Calculated properties

Task: estimate the LDA result for the point defect F$_{i}$ (q = 0) in triclinic In$_2$BiSb$_3$Te$_9$ (P1) (30-atom supercell, elemental reference states) (remark: doubtful: it includes the strain energy of another functional's geometry).
Answer: defect formation energy -2.65 eV

Task: estimate the GGA-PBEsol result for the PbN3Br (010) surface (#62) (8.4 Å thick film).
Answer: electron affinity (EA) 3.32 eV

Q: What does LDA give for a neutral Au-on-In antisite (9-fold site) in Ni3AuIn2 (P-6m2) (36-atom cell)?
A: The near-Fermi-level density of states (DOS, window half-width ≈ 0.4 eV) is 0.920 states/eV per atom.

Task: estimate the GGA-PBEsol result for the tetragonal ordered Cd$_{0.8}$Hg$_{0.2}$Se (100) surface (I$\bar{4}$m2) (4.3-Å-thick slab).
Answer: γ$_{surf}$ 0.26 J/m²

Task: estimate the GGA-PBEsol result for MgPt2Si2 (C2/m).
Answer: ΔE$_f$ -0.73 eV/atom

Q: What does vdW-DF2 give for Ta substituting for Hf in HfVMn4 (F-43m) (1 in 4) (remark: doubtful)?
A: The net magnetic moment of the simulation cell (spin only) is 1.468 μB and the maximum local spin moment is 0.125 μB.

Task: estimate the HISS+SOC result for the (100) surface of ScAgSe2 (P212121) (6.0 Å film).
Answer: computed direct gap E$_g$,dir 2.471 eV

Task: estimate the MACE-MPA-0 (machine-learned potential) result for the monoclinic NiTi$_2$As (010) surface (P2$_1$/m) (3.6-Å-thick slab).
Answer: γ$_{surf}$ 1.62 J/m²